DFT results

Task: estimate the GGA-PBEsol result for a trigonal IrCdRbCl$_{6}$(11-20) slab (P312) (13.0 Å slab).
Answer: calculated bandgap energy 0.92 eV

Q: What does HSE06+D3 give for an atomically thin sheet of orthorhombic scandium oxychloride (Pmmn) (thickness of 3 layers)?
A: The calculated bandgap energy is 6.05 eV.

Task: estimate the BLYP result for a monoclinic Al$_{6}$Ni$_{3}$Co$_{2}$Ru(100) slab (P2/m) (6.0 Å slab).
Answer: calculated bandgap energy 0.00 eV

Task: estimate the rVV10 result for monoclinic GaAl$_{2}$Tl$_{3}$Se$_{4}$Te$_{2}$ (Cm).
Answer: calculated bandgap energy 0.00 eV